Simulation summary

We ran r2SCAN+rVV10 on one gold atom on a free-standing, defect-free graphene sheet (remark: this method missed its lab check) and found that its depth of the deepest binding site below the free-atom energy (positive if bound) is 0.50 eV, its energy at the top of the pass-through barrier, relative to the atom far from the sheet is 10.03 eV, its E$_{f}$ at the lowest-energy site (μ_Au = bulk Au) is 3.31 eV and its formation energy of the pass-through transition state, referenced to bulk Au is 13.84 eV.
When one nickel atom on free-standing graphene with a double vacancy whose 4 edge atoms are replaced by oxygen is calculated with rev-vdW-DF2 on r2SCAN+rVV10 geometries (remark: the same calculation in r2SCAN+rVV10 missed its lab check), the depth of the deepest binding site below the free-atom energy (positive if bound) is 1.78 eV and the lowest-energy-site energy with respect to an adatom on the pristine monolayer is -0.27 eV.